- CdCl2-type NiI₂ in R3̄m, freestanding sheet, 2 monolayers: LDA (remark: not the ground state) electron affinity 5.21 eV
- rutile ZnF₂(001) surface in P4₂/mnm, 7.9-Å-thick slab: PW91 electron affinity 4.24 eV
- Janus PtSSe, freestanding sheet, 1-layer-thick film: PBEsol (remark: doubtful) electron affinity 4.85 eV
- InGa₂PSb₂(100) surface in I4̄m2, 8.5-Å-thick slab: PBEsol electron affinity 4.34 eV
- arsenopyrite-type RuSbTe(001) surface, 6.1-Å-thick slab: HSE06 (remark: doubtful: the step to a band edge, which was taken from another method's bands, may not hold here) electron affinity 4.86 eV
- BiSbSeTe2 in C2/m, sheet, 1 layer: LDA electron affinity 4.61 eV
- AlGa2As3 in Cmc21, (010) surface, 10.4 Å film: HSE06@PBE electron affinity 3.49 eV
- ordered CuCl₀.₅Br₀.₅(010) surface in Pmc2₁, 6.6-Å-thick slab: PBEsol electron affinity 3.71 eV
- K2CdZnBi2 in P-6m2, (11-20) surface, 7.2 Å film: PBE electron affinity 3.46 eV
- ZrTe₅, freestanding sheet: PBE (remark: doubtful: the k-points may have missed a band edge, or a crossing of bands) electron affinity 4.32 eV
- PaSb₂, (100)-cut slab, approximately 9 Å thick: HSEsol (remark: doubtful: this k-mesh is coarse for a metal) electron affinity 4.19 eV
- ordered Sn₀.₅Ge₀.₅O₂(110) surface in I4₁md, 9.4-Å-thick slab: r²SCAN electron affinity 6.41 eV
- CdI₂, freestanding sheet: PBE electron affinity 3.94 eV
- PbF₂, (001)-cut slab, approximately 8 Å thick: LDA electron affinity 2.43 eV
- K₂Te(111) surface in Fm3̄m, 9.5-Å-thick slab: PBE electron affinity 1.46 eV
- In₂NP(112̄0) surface in R3m, 7.6-Å-thick slab: PBE electron affinity 4.50 eV
- GaAl2Sb3 in Imm2, (010) surface, 13.1 Å film: r²SCAN electron affinity 4.11 eV
- CdSnPAs(112̄0) surface in R3m, 4.2-Å-thick slab: PBEsol electron affinity 4.19 eV
- CdSnO₃, (0001)-cut slab, around 15 Å in thickness, indices relative to the ordered structure's axes, outermost Cd exchanged for Sr: HSE06@PBE electron affinity 1.13 eV
- Ta₂O₅(010) surface in Pmmn, 13.1-Å-thick slab: PBE electron affinity 4.56 eV; vs observed: Ta2O5 (phase not stated): electron affinity 3.2 eV
- Al₃PAs₂(112̄0) surface in P3m1, 9.9-Å-thick slab: rev-vdW-DF2 electron affinity 4.75 eV
- NaBiO₂(001) surface in C2/c, 7.2-Å-thick slab: revPBE electron affinity 2.62 eV
- BaHCl, (100) film, about 9 Å thick, with Pb for the outermost Ba: HSE06@PBE electron affinity 2.52 eV
- Te2Se in C2, (100) surface, 7.2 Å film: HSE03 electron affinity 3.94 eV
- beta-Ga₂Se₃(010) surface, 17.5-Å-thick slab: PBE0@PBE electron affinity 3.42 eV
- InAlPSb(112̄0) surface in R3m, 8.5-Å-thick slab: PBEsol electron affinity 4.08 eV
- Ga6TeSe5 in Cm, sheet, 2 layers: HSE06@PBE (remark: doubtful) electron affinity 3.45 eV
- 3C-SiC in F-43m, (110) surface, 4.6 Å film, hydrogen-capped: WC electron affinity 2.64 eV
- Sc₂AlN₃(001) surface in Immm, 9.2-Å-thick slab: LDA electron affinity 2.80 eV
- ordered GeS₀.₅Te₀.₅(010) surface in Cm, 8.1-Å-thick slab: PBE electron affinity 3.99 eV
- ordered GaP₀.₅Sb₀.₅(112̄0) surface in P3m1, 6.1-Å-thick slab: LDA electron affinity 4.90 eV
- MgSiN₂, (110)-cut slab, slab thickness of about 10 Å, surface indexed in the ordered cell: r²SCAN electron affinity 2.40 eV